Simulation summary

compound, case, theory, remark, electron affinity [eV]
cadmium selenide, 2D form, LDA, doubtful, 5.0